{"formula": "triclinic SnSO4", "sg": "#2", "case": "electron transport", "xc": "r²SCAN+SOC", "Seebeck coefficient (1e+18 cm⁻³ doping, 600 K) [μV K⁻¹]": -629, "Seebeck coefficient (1e+19 cm⁻³ doping, 600 K) [μV K⁻¹]": -432, "Seebeck coefficient (1e+20 cm⁻³ doping, 600 K) [μV K⁻¹]": -243, "Seebeck coefficient (1e+21 cm⁻³ doping, 600 K) [μV K⁻¹]": -100}
{"formula": "cubic MgCd3O4", "sg": "#215", "case": "electron transport", "xc": "r²SCAN+SOC", "remark": "The undoped crystal's own electrons and holes change the coefficient by 10 μV/K or more up to 10¹⁸ per cm³ at 900 K, and the second set's often at heavier doping and lower temperature too. Those values hang on the gap, and on giving electrons and holes the same relaxation time. r2SCAN usually makes a gap too narrow. HSE06 gives these bands a gap of 1.83 eV", "Seebeck coefficient (1e+18 cm⁻³ doping, 600 K) [μV K⁻¹]": -371, "Seebeck coefficient (1e+19 cm⁻³ doping, 600 K) [μV K⁻¹]": -186, "Seebeck coefficient (1e+20 cm⁻³ doping, 600 K) [μV K⁻¹]": -63}
{"formula": "Zn2Si2SbAs3", "sg": "C2", "case": "holes", "xc": "HSE06+SOC", "Seebeck coefficient (1e+18 cm⁻³ doping, 600 K) [μV K⁻¹]": 535, "Seebeck coefficient (1e+19 cm⁻³ doping, 600 K) [μV K⁻¹]": 342, "Seebeck coefficient (1e+20 cm⁻³ doping, 600 K) [μV K⁻¹]": 177, "Seebeck coefficient (1e+21 cm⁻³ doping, 600 K) [μV K⁻¹]": 77}
{"formula": "chalcopyrite AgAlS2", "case": "electron transport", "xc": "HSE06+SOC", "Seebeck coefficient (1e+18 cm⁻³ doping, 600 K) [μV K⁻¹]": -401, "Seebeck coefficient (1e+19 cm⁻³ doping, 600 K) [μV K⁻¹]": -211, "Seebeck coefficient (1e+20 cm⁻³ doping, 600 K) [μV K⁻¹]": -70}
{"formula": "monoclinic Nb2PdSe2S4", "sg": "#12", "case": "electron transport", "xc": "r²SCAN+SOC", "remark": "The undoped crystal's own electrons and holes change the coefficient by 10 μV/K or more up to 10²¹ per cm³ at 300 K, up to 10²¹ at 600 K and up to 10²¹ at 900 K, and the second set's often at heavier doping and lower temperature too. Those values hang on the overlap, and on giving electrons and holes the same relaxation time. r2SCAN can close a real gap", "Seebeck coefficient (1e+18 cm⁻³ doping, 600 K) [μV K⁻¹]": -13, "Seebeck coefficient (1e+19 cm⁻³ doping, 600 K) [μV K⁻¹]": -13, "Seebeck coefficient (1e+20 cm⁻³ doping, 600 K) [μV K⁻¹]": -12, "Seebeck coefficient (1e+21 cm⁻³ doping, 600 K) [μV K⁻¹]": -3}
{"formula": "cubic BaCl2", "sg": "#225", "case": "electron transport", "xc": "r²SCAN+SOC", "Seebeck coefficient (1e+18 cm⁻³ doping, 600 K) [μV K⁻¹]": -681, "Seebeck coefficient (1e+19 cm⁻³ doping, 600 K) [μV K⁻¹]": -483, "Seebeck coefficient (1e+20 cm⁻³ doping, 600 K) [μV K⁻¹]": -289, "Seebeck coefficient (1e+21 cm⁻³ doping, 600 K) [μV K⁻¹]": -121}
{"formula": "BiCu2AlSe4", "sg": "I-42m", "case": "holes", "xc": "HSE06+SOC", "Seebeck coefficient (1e+18 cm⁻³ doping, 600 K) [μV K⁻¹]": 209, "Seebeck coefficient (1e+19 cm⁻³ doping, 600 K) [μV K⁻¹]": 394, "Seebeck coefficient (1e+20 cm⁻³ doping, 600 K) [μV K⁻¹]": 249, "Seebeck coefficient (1e+21 cm⁻³ doping, 600 K) [μV K⁻¹]": 86}
{"formula": "rhombohedral Mg2TiSnO6", "sg": "#146", "case": "electron transport", "xc": "r²SCAN+SOC", "Seebeck coefficient (1e+18 cm⁻³ doping, 600 K) [μV K⁻¹]": -755, "Seebeck coefficient (1e+19 cm⁻³ doping, 600 K) [μV K⁻¹]": -557, "Seebeck coefficient (1e+20 cm⁻³ doping, 600 K) [μV K⁻¹]": -360, "Seebeck coefficient (1e+21 cm⁻³ doping, 600 K) [μV K⁻¹]": -170}
{"formula": "stannite Cu2ZnGeS4", "sg": "#121", "case": "holes in the valence band", "xc": "HSE06+SOC", "Seebeck coefficient (1e+18 cm⁻³ doping, 600 K) [μV K⁻¹]": 652, "Seebeck coefficient (1e+19 cm⁻³ doping, 600 K) [μV K⁻¹]": 454, "Seebeck coefficient (1e+20 cm⁻³ doping, 600 K) [μV K⁻¹]": 265, "Seebeck coefficient (1e+21 cm⁻³ doping, 600 K) [μV K⁻¹]": 119}
{"formula": "orthorhombic CsPbBr3", "sg": "Pnma", "case": "holes", "xc": "r²SCAN+SOC", "Seebeck coefficient (1e+18 cm⁻³ doping, 600 K) [μV K⁻¹]": 742, "Seebeck coefficient (1e+19 cm⁻³ doping, 600 K) [μV K⁻¹]": 544, "Seebeck coefficient (1e+20 cm⁻³ doping, 600 K) [μV K⁻¹]": 347, "Seebeck coefficient (1e+21 cm⁻³ doping, 600 K) [μV K⁻¹]": 155}
{"formula": "N-phase NaNbO3", "case": "holes in the valence band", "xc": "HSE06+SOC", "Seebeck coefficient (1e+18 cm⁻³ doping, 600 K) [μV K⁻¹]": 868, "Seebeck coefficient (1e+19 cm⁻³ doping, 600 K) [μV K⁻¹]": 669, "Seebeck coefficient (1e+20 cm⁻³ doping, 600 K) [μV K⁻¹]": 471, "Seebeck coefficient (1e+21 cm⁻³ doping, 600 K) [μV K⁻¹]": 272}
{"formula": "zircon-type HoAsO4", "case": "holes in the valence band", "xc": "HSE", "Seebeck coefficient (1e+18 cm⁻³ doping, 600 K) [μV K⁻¹]": 838, "Seebeck coefficient (1e+19 cm⁻³ doping, 600 K) [μV K⁻¹]": 640, "Seebeck coefficient (1e+20 cm⁻³ doping, 600 K) [μV K⁻¹]": 442, "Seebeck coefficient (1e+21 cm⁻³ doping, 600 K) [μV K⁻¹]": 247}